Ni$_{6}$Si$_{2}$B in P$\bar{6}$2m, No. 189 was studied in r²SCAN, where its plasma frequency equals 4.23 eV, its rms Fermi velocity equals 4.11 ×10⁵ m/s, its resistivity times mean free path equals 11.6 ×10⁻¹⁶ Ω m², its lowest plasma frequency equals 3.67 eV, its highest plasma frequency equals 5.17 eV and its resistivity times mean free path along best axis equals 7.57 ×10⁻¹⁶ Ω m².
CaMo$_{2}$Si$_{2}$C in P4/mmm, No. 123 was studied in r²SCAN, where its plasma frequency equals 3.65 eV, its rms Fermi velocity equals 4.39 ×10⁵ m/s, its resistivity times mean free path equals 17.4 ×10⁻¹⁶ Ω m², its lowest plasma frequency equals 2.63 eV, its highest plasma frequency equals 4.06 eV and its resistivity times mean free path along best axis equals 13.8 ×10⁻¹⁶ Ω m².